Cs2AgCl in Cmcm, No. 63 by MACE-MPA-0 (machine-learned potential) => lowest optical phonon frequency at Γ (imaginary shown as negative) 16.63 cm⁻¹
Nb6Mo5Ge in Immm by PET-OMat-S (machine-learned potential) => lowest optical phonon frequency at Γ (imaginary shown as negative) 104.4 cm⁻¹
RhPt5Pd4 in P4/mmm, No. 123 by PBEsol => lowest optical phonon frequency at Γ (imaginary shown as negative) 36.72 cm⁻¹
WVO4 in Pmn2_1, No. 31 by SevenNet-0 (machine-learned potential) (remark: doubtful: it relaxed to a cell whose proportions differ from the given one's by over 8%) => lowest optical phonon frequency at Γ (imaginary shown as negative) 63.91 cm⁻¹
BaCrS3 in P63/mmc by SevenNet-l3i5 (machine-learned potential) => lowest optical phonon frequency at Γ (imaginary shown as negative) -35.70 cm⁻¹
Nb2Te3 in P2_1/m, No. 11 by PET-OMAD-S (machine-learned potential) => lowest optical phonon frequency at Γ (imaginary shown as negative) 67.63 cm⁻¹
Fe3B2 in P4/mbm, No. 127 by PET-OMat-S (machine-learned potential) => lowest optical phonon frequency at Γ (imaginary shown as negative) 164.0 cm⁻¹
La2Pt3PdSn2 in P3m1, No. 156 by PBEsol => lowest optical phonon frequency at Γ (imaginary shown as negative) 54.31 cm⁻¹
V2Fe3Al in P4/mmm, No. 123 by PBEsol => lowest optical phonon frequency at Γ (imaginary shown as negative) 147.9 cm⁻¹
TiNbNi2Zn2 in P-3m1, No. 164 by PET-OMat-S (machine-learned potential) => lowest optical phonon frequency at Γ (imaginary shown as negative) 90.01 cm⁻¹
GdAgSi in P-62m, No. 189 by r²SCAN => lowest optical phonon frequency at Γ (imaginary shown as negative) 83.51 cm⁻¹
In4AlAs3Sb2 in Cm by PET-MAD-S 1.6 (machine-learned potential) => lowest optical phonon frequency at Γ (imaginary shown as negative) 40.67 cm⁻¹
CoCu2Al4 in C2/m, No. 12 by MACE-MPA-0 (machine-learned potential) => lowest optical phonon frequency at Γ (imaginary shown as negative) 79.76 cm⁻¹
ScTaCo2Bi2 in Pmn21 by SevenNet-0 (machine-learned potential) => lowest optical phonon frequency at Γ (imaginary shown as negative) 51.53 cm⁻¹
Mg2Cd2S3Te in P3m1, No. 156 by PBEsol => lowest optical phonon frequency at Γ (imaginary shown as negative) 29.47 cm⁻¹
Mn2Co in I4_1/amd, No. 141 by PBEsol (remark: not the ground state; doubtful) => lowest optical phonon frequency at Γ (imaginary shown as negative) 124.1 cm⁻¹